DFT results

With r²SCAN ΔSCF on r²SCAN+rVV10 geometries, we obtain for a surface Zr atom (bonded to 6 O, and to N of the adsorbate; 1.2 Å below the adsorbate-free surface's top heavy atom) beside reacted trisilylamine (split into SiH3 (on O) and H6NSi2 (on Zr)) on bare, unpassivated (-111) surface of the monoclinic polymorph of ZrO2 (at a coverage of 0.75/nm²) (remark: its lab check passed, but had no case like this; its calibration, in a metal, may not carry over; other products may be lower; less sure for a transition metal in a compound) a Zr 3d5/2 core ionization energy (relative to the vacuum level of the surface with no adsorbate, calibrated using one experimental peak) of 186.46 eV.